First-principles data

- rhombohedral Co$_{2}$CuNi (R3m), +1.6% biaxial strain in the (10-10) plane: MACE-MPA-0 (machine-learned potential) energy relative to the unstrained structure 5.569 meV atom⁻¹, average in-plane stress (σ$_{xx}$ + σ$_{yy}$)/2 (tensile > 0) 4.834 GPa
- rhombohedral Ga$_{2}$InO$_{6}$Sc (R3), +1.5% biaxial strain in the (0001) plane: DFT-PBEsol energy relative to the unstrained structure 5.532 meV atom⁻¹, average in-plane stress (σ$_{xx}$ + σ$_{yy}$)/2 (tensile > 0) 5.641 GPa
- Heusler LiNi$_{2}$Sn, +2% biaxial strain in the (110) plane: PET-OMAD-S (machine-learned potential) energy relative to the unstrained structure 6.036 meV atom⁻¹, average in-plane stress (σ$_{xx}$ + σ$_{yy}$)/2 (tensile > 0) 3.610 GPa
- hexagonal O$_{2}$Ti (P6$_{2}$22), +2% biaxial strain in the (10-10) plane, other dimensions held: PET-OMat-S (machine-learned potential) energy relative to the unstrained structure 8.331 meV atom⁻¹, average in-plane stress (σ$_{xx}$ + σ$_{yy}$)/2 (tensile > 0) 3.264 GPa
- TaWCr2P4 (Amm2), +2.25% shear strain between [100] and [010]: PET-OMat-S (machine-learned potential) energy relative to the unstrained structure 3.771 meV atom⁻¹, shear stress component 3.822 GPa
- tetragonal Ba$_{2}$O$_{6}$TiZr (P4/mmm), +1% biaxial strain in the (100) plane, other dimensions held: rigid-ion Morse (force field) energy relative to the unstrained structure 3.442 meV atom⁻¹, average in-plane stress (σ$_{xx}$ + σ$_{yy}$)/2 (tensile > 0) 3.866 GPa
- rhombohedral Cd$_{5}$S$_{3}$Se$_{2}$ (R3m), -0.75% uniaxial strain along [0001]: Stillinger-Weber (force field) energy relative to the unstrained structure 0.457 meV atom⁻¹, uniaxial normal stress (compression negative) -0.757 GPa
- orthorhombic Al$_{4}$As$_{3}$P (Amm2), +0.75% biaxial strain in the (001) plane: DFT-PBEsol energy relative to the unstrained structure 0.852 meV atom⁻¹, average in-plane stress (σ$_{xx}$ + σ$_{yy}$)/2 (tensile > 0) 0.826 GPa